DFT results

| formula | space group | case | functional | remark | result |
|---|---|---|---|---|---|
| MgNiIn | Pnma | (100) surface, 17.0 Å film | DFT-r2SCAN | - | vacuum work function 4.0 eV |
| Mg₁₄SiSb | P6̄m2, #187 | lithium dopant on a magnesium site (LiMg) (next to 10 Mg and 2 Sb), doped with 2.38% lithium | optB88-vdW | - | N(E) within ~0.4 eV of E_F 0.349 states/eV per atom |
| Hf₂NbAl | P4/mmm, #123 | neutral aluminum antisite on the hafnium site (AlHf), 32-atom simulation cell | DFT-r2SCAN | - | average outward displacement of the defect's nearest neighbors -0.080 Å; maximum atomic displacement in the host lattice 0.206 Å |
| In₂Te₃ | R3̄c, #167 | (0001) surface plane, 10.0 Å thick film | r2SCAN+D3(BJ) | - | IP 5.7 eV |
| OsRuFe2P4 | Pm | - | SevenNet-0 (machine-learned potential) | doubtful: it relaxed to a cell whose proportions differ from the given one's by over 8% | transverse elastic wave velocity in the polycrystal 2.635 km s⁻¹; Debye characteristic temperature from elastic data 380.7 K |
| Sc₅Cu₅O₁₃ | P1, #1 | silver dopant on a copper site (AgCu) (site 5 of 5), 1/10 substitution | r2SCAN+D3(BJ)-ATM | - | calculated occupied-unoccupied gap 0.156 eV |
| Si₃C₂Ge | Pmn2₁, #31 | (100) surface plane, 9.3 Å thick film | DFT-HSE06 | doubtful: it includes the strain energy of another functional's geometry | specific surface energy 1.6 J/m² |
| D019 WIr₃ | P6₃/mmc, #194 | (101̄1) surface plane, 12.9 Å thick film | DFT (LDA) | doubtful: it includes the strain energy of another functional's geometry | specific surface energy 4.2 J/m² |
| In₄SbTe₃ | I4/mmm, #139 | selenium dopant on a tellurium site (SeTe) (site 2 of 2), 1/12 substitution | DFT-r2SCAN | - | ΔE_sub -0.3 eV |
| Pb2Sn4CdHgTe8 | Fmmm | - | SG4 | - | enthalpy of mixing ΔH_mix from the Pmmm end members PbSn₂HgTe₄ and PbSn₂CdTe₄ -0.390 meV atom⁻¹ |
| Hg₃Zn₂SeTe₄ | Imm2, #44 | (010) surface plane, 6.6 Å thick film | HISS | - | calculated min. direct gap 1.819 eV |
| FeAs₄ | C2/m, #12 | (001) surface plane, 9.3 Å thick film | DFT (LDA) | doubtful: it includes the strain energy of another functional's geometry | specific surface energy 1.4 J/m² |